Computed values

Crystal	Symmetry	System	Functional	Remark	Formation energy relative to that of Al on Ni's site [eV]
NiSi$_{2}$	Fm$\bar{3}$m	Al on Si's site near Si on Ni's site	RPBE	not checked against measurements; the real crystal may never be dilute in its defects	-0.56